Computed values

m-hafnium oxide, Al-for-Hf substitution neighboring a H interstitial (Al<sub>Hf</sub>–H<sub>i</sub>), charge +1, spin 1/2, about C1 symmetry, nucleus: O with 3 Hf at 2.13 to 2.20 Å, with the most spin by r2SCAN on HSE06 geometries (remark: a lower, rearranged state exists) -> electric quadrupole interaction constant eQV_zz/h of O-17 -10.4 MHz, Voronoi spin population of the atom 0.660 electrons
m-zirconia, As-for-Zr substitution (As<sub>Zr</sub>), charge -2, spin 1/2, about C1 symmetry, nucleus: O with 2 Zr at 1.97 to 1.98 Å, 2.61 Å from the atom with the most spin by r2SCAN on HSE06 geometries (remark: this charge is never the stable one) -> electric quadrupole interaction constant eQV_zz/h of O-17 0.88 MHz, Voronoi spin population of the atom 0.038 electrons
InGaZnO4 [P2/m], P on O's site, Ga and Zn ordered in rows, charge +2, spin 1/2, on the O site with 2 Ga and 2 Zn at a mean 2.03 Å, about C1 symmetry, nucleus: O with 1 P at 1.61 Å and 1 In at 2.20 Å, 1.61 Å from the atom with the most spin by DD-PBE0 on HSE06 geometries (remark: this charge is never the stable one; the sign means little, as η is near 1) -> electric quadrupole interaction constant eQV_zz/h of O-17 -6.29 MHz
low quartz (silica), Al-for-Si substitution neighboring a F interstitial (Al<sub>Si</sub>–F<sub>i</sub>), charge +1, spin 1/2, about C1 symmetry, nucleus: O with 1 Si at 1.66 Å and 1 Al at 1.74 Å, with the most spin by PBEsol on HSE06 geometries (remark: a lower, rearranged state exists; HSE06, which gave the structure, may spread the hole too far; the sign means little, as η is near 1) -> electric quadrupole interaction constant eQV_zz/h of O-17 -3.47 MHz
wurtzite ZnO [P63mc], vacancy of O next to a vacancy of Zn, charge +1, spin 1/2, about C1 symmetry, nucleus: O with 3 Zn at 1.88 to 1.90 Å, 3.48 Å from the atom with the most spin by r2SCAN on HSE06 geometries -> electric quadrupole interaction constant eQV_zz/h of O-17 3.38 MHz, Voronoi spin population of the atom 0.043 electrons
alpha-Al2O3 [R-3c], interstitial O, charge +2, spin 1, about C1 symmetry, nucleus: O with 4 Al at 1.87 to 2.02 Å, 2.19 Å from the atom with the most spin by r2SCAN on HSE06 geometries (remark: a lower, rearranged state exists; the ground state is unsure) -> electric quadrupole interaction constant eQV_zz/h of O-17 -1.21 MHz, Voronoi spin population of the atom 0.196 electrons